DFT results

Q: What does RPBE give for Mg 2-atom cluster supported on TiN(111) with a complete F layer occupying the next layer of N sites (unreacted with the surface) (remark: the same calculation in r2SCAN+rVV10 missed its lab check; an idealized termination)?
A: The E(heaped or upright) − E(flat-lying) is -0.16 eV.

Task: estimate the DFT (PBEsol) result for a 4-atom Fe cluster on α-cristobalite SiO2(101) with 4.9 single silanols per nm² (unreacted with the surface) (remark: the same calculation in r2SCAN+rVV10 missed its lab check; may include a change of the surface itself; rests on an intact structure that is metastable against reacting with the surface).
Answer: E(heaped or upright) − E(flat-lying) -0.78 eV